At the OFR2 level, VZrCrRu in P4mm shows a total magnetic moment per atom of 0.1 Bohr magnetons per atom.